Within ωB97M-V/SMD//B3LYP-D4 with no outer waters, aqueous [Cu(C3H10N2)(H2O)]⁺ (distorted trigonal planar, singlet, ligand bound by 2 amine N; ligand, in any protonation state: 1,3-diaminopropane) is found to have a q_IAO(Cu) of 0.72 e, an intrinsic atomic orbital charge on the 1,3-diaminopropane ligand of 0.2 e, a q_IAO(H2O ligand) of 0.08 e and an intrinsic atomic orbital (IAO) charge of the most positive hydrogen of 0.435 e. The reaction Hf(NEtMe)4 → C12H31HfN4* + H* (by C-H scission, with further changes of bonds; Hf(NEtMe)4 = tetrakis(ethylmethylamido)hafnium) on clean C54-TiSi₂(001) (1.57 nm² cell) was studied in r2SCAN+rVV10 (remark: this method missed its lab check on barriers; includes a rearrangement of the surface; other bonds change too; the slab has a lower form), where its activation barrier from the adsorbed state equals 1.17 eV. Within optB88-vdW//rev-vdW-DF2, the reaction N2H4* → 2 NH2* on Ir(111) precovered with 13.6 F per nm² (1.03 nm² cell) (remark: the same calculation in rev-vdW-DF2 missed its lab check on clean surfaces' barriers; no saddle, and the path may rise further) is found to have a peak energy of the proposed reaction pathway with respect to the adsorbed reactant of 0.81 eV and a highest energy on the proposed pathway, referenced to products adsorbed on separate slabs of 0.60 eV. Within r2SCAN+rVV10, one H2O molecule on free-standing graphene with a six-atom hole (one ring) whose 6 rim atoms are replaced by N (in its physisorption well) is found to have a distance between the center of mass and the sheet midplane of 1.57 angstrom, an in-plane radial distance r of the center of mass from the defect center of 0.01 angstrom, an angle between the line from the molecule's O to the mean of its H and the normal that points away from the sheet of 180 degrees, a q_Bader(molecule) of -0.02 e, a minimum H(molecule)–N(membrane) separation of 2.30 angstrom and a longest O-H bond length in the molecule of 0.971 Å. dissociative attachment of a free electron to an isolated SbBr molecule producing Sb and Br⁻ was studied in r2SCAN-D4//ωB97X-D3(BJ) (remark: not checked against measurements), where its thermodynamic threshold (T = 0 K) equals -0.57 eV. Cl on O's site in amorphous In-Ga-Zn oxide (In:Ga:Zn = 5:1:3) (at an O site originally bonded to Zn at 2.10 Å, In at 2.10 Å, In at 2.12 Å, In at 2.33 Å, Fermi level at the conduction band minimum, against ½Cl2 and ½O2) was studied in HISS (remark: a learned potential made the glass; not checked against measurements; one site in one model), where its formation energy at charge +1 equals 1.79 eV. Within r2SCAN with HSE06 band edges, substitutional In on the Zr site (In_Zr) in HfZrO₄ (hafnium zirconium oxide) (P2₁) (an ordered alloy) (remark: the carriers may be the host's own; a charge may not be stable; this method missed its lab check) is found to have a maximum stable charge state of 1 e. Within r2SCAN+rVV10, the Si dangling bond with one Ge, one O and one Si neighbour near the interface of HfO₂/SiO₂ on (001)-oriented Si₀.₇₅Ge₀.₂₅ strained to Si (0.6 Å into the Si0.75Ge0.25 from interface 1, the upper (001) face of Si0.75Ge0.25 against SiO2, total charge 0, reaction: Si• + H2S → Si-SH + H) (remark: one path at one site in one model; the released atom ends up bonded, not free; more than one step, with one saddle converged; not checked against measurements) is found to have a forward activation energy of 0.31 eV and a back-reaction barrier, E_b,rev of 0.32 eV. Within RPBE on rescaled r2SCAN geometries, a substrate-free layer, 0.71 nm thick, parallel to the (100) plane of CoSi₂ (cobalt silicide) (Fm-3m) (5 atomic layers, both faces Si-terminated, with 7.1 Cl atoms/nm² adsorbed in an ordered layer on the top face, 300 K, current along [011]) (remark: not checked against measurements) is found to have a G_ball/W (ΔE_F = -0.2 eV) of 7.15 G₀/nm, a G_ball/W (ΔE_F = -0.1 eV) of 6.82 G₀/nm, a G_ball/W (ΔE_F = +0.1 eV) of 7.79 G₀/nm and a G_ball/W (ΔE_F = +0.2 eV) of 7.57 G₀/nm. Within r2SCAN molecular dynamics, one impact of a neutral 50 eV Ar atom on a-SiO₂ (free OH areal density 1.4 nm⁻²) (incident at 75° from the normal, on a line that passes 1.57 Å from O 0.6 Å below the top and 1.87 Å from O 0.4 Å below the top, slab at 0 K, depths below the host's highest atom, negative above it) (remark: one trajectory, not a mean; a learned potential made the glass) is found to have a ΔPE at 118.8 fs of 4.61 eV and a ΔPE at 160.1 fs of 4.17 eV. Within HSE06 (relaxed in HSE06), an interstitial O2 molecule in amorphous InGaZnO4 (cooled at 3 K/ps) (at a site beside a void where it rests at charge 0 as a triplet O2 molecule, with O bonded to no metal, and O bonded to no metal, Fermi level at the conduction band minimum, against O2 gas) (remark: a learned potential made the glass; not checked against measurements, and a related check on crystals missed; without dispersion; one site in one model; includes a lasting rearrangement of the glass) is found to have a formation energy at charge -1 of 0.72 eV and a formation energy at charge -2 of 0.56 eV. Within ωB97M-V//ωB97X-D3(BJ), gaseous GaMe2(NEtMe) (name: (ethylmethylamido)dimethylgallium) (remark: the ion is at best metastable) is found to have a Ga 4p weight in the excess-electron MO of the relaxed anion of 46 %, a Ga 4s weight in the excess-electron MO of the relaxed anion of 16 %, a H 1s weight in the excess-electron MO of the relaxed anion of 8 %, a N 2p weight in the excess-electron MO of the relaxed anion of 7 %, a C 2p weight in the excess-electron MO of the relaxed anion of 6 % and a proportion of the added electron's orbital lying outside the occupied shells of the free atoms at the optimized anion geometry of 14 %.